Computed values

According to PBE, an In2PSb(11-20) slab (P3m1) (4.4 Å slab) has a surface energy of 0.3 J/m2.
At the MACE-MPA-0 (machine-learned potential) level, the (110) face of ditantalum nitride (Ta2N) (I41/amd) (6.2 Å slab) shows a surface energy of 2.3 J/m2.
At the EAM (force field) level, an intermetallic FeCoPd2(110) slab (Pmmm) (4.4 Å slab) shows a surface energy of 1.6 J/m2.
At the rigid-ion Morse (force field) level, the (001) surface of Al4GeO8 (C2/m) (7.6 Å film) shows a surface energy of 2.2 J/m2.
According to PET-OMat-S (machine-learned potential), the (001) surface of AgPdMn2As2 (P-4m2) (13.0 Å film) (remark: not the ground state) has a surface energy of 0.5 J/m2.
According to PET-MAD-S 1.6+D3(BJ) (machine-learned potential), the (100) face of gallium aluminum arsenide (GaAl4As5) (I-4) (4.5 Å slab) has a surface energy of 1.6 J/m2.
At the PET-MAD-S 1.6 (machine-learned potential) level, the (11-20) surface of Tl2TiF6 (P-3m1) (8.8 Å film) shows a surface energy of 0.3 J/m2.
According to PBEsol, an intermetallic Fe2PtPd(110) slab (Pmmm) (8.7 Å slab) has a surface energy of 2.1 J/m2.
According to LDA, the (100) face of strontium lanthanum copper oxide (SrLaCuO4) (I4mm) (3.8 Å slab) has a surface energy of 1.1 J/m2.
According to MEAM (force field), an intermetallic Co3Al8(100) slab (C2/m) (8.0 Å slab) has a surface energy of 1.3 J/m2.
At the PET-MAD-S 1.6 (machine-learned potential) level, a Ta4SeS(110) slab (P4mm) (4.7 Å slab) shows a surface energy of 1.6 J/m2.
At the PET-OMat-S (machine-learned potential) level, the (10-10) surface of wurtzite ZnS (P63mc) (9.8 Å film) shows a surface energy of 0.4 J/m2.
According to PET-OMat-S (machine-learned potential), the (001) face of HZO (HfZrO4) (P21/c) (8.1 Å slab) has a surface energy of 1.4 J/m2.
According to PBEsol, the (110) surface of B2 HfRu (Pm-3m) (6.8 Å film) has a surface energy of 2.6 J/m2.
At the MACE-MPA-0 (machine-learned potential) level, the (11-20) face of gallium scandium nitride (GaScN2) (R3m) (5.0 Å slab) shows a surface energy of 1.3 J/m2.
At the SevenNet-0 (machine-learned potential) level, an intermetallic RuCoAl2(110) slab (P4/mmm) (10.3 Å slab) shows a surface energy of 2.4 J/m2.
At the PBE level, the (010) face of nickel gallium arsenide (Ni2GaAs) (Pmc21) (5.8 Å slab) shows a surface energy of 1.2 J/m2.
At the PBEsol level, an E-phase TiNiSi(010) slab (7.3 Å slab) shows a surface energy of 2.8 J/m2.
At the PBE level, the (010) surface of BaPSe3 (P21/c) (16.3 Å film) shows a surface energy of 0.4 J/m2.
At the LDA level, an intermetallic ZnAl2(001) slab (Immm) (16.9 Å slab) (remark: doubtful: it includes the strain energy of another functional's geometry) shows a surface energy of 1.1 J/m2.
At the r2SCAN level, a Ti2SeS(11-20) slab (P-6m2) (6.6 Å slab) shows a surface energy of 1.0 J/m2.
According to PBE, a L10 NiZn(110) slab (P4/mmm) (7.7 Å slab) has a surface energy of 1.6 J/m2.
According to SevenNet-l3i5 (machine-learned potential), the (0001) face of zirconium carbide (Zr3C2) (R-3c) (8.0 Å slab) has a surface energy of 0.7 J/m2.
According to PET-OMAD-S (machine-learned potential), the (0001) surface of β-Ge3N4 (P63/m) (4.6 Å film) has a surface energy of 2.2 J/m2.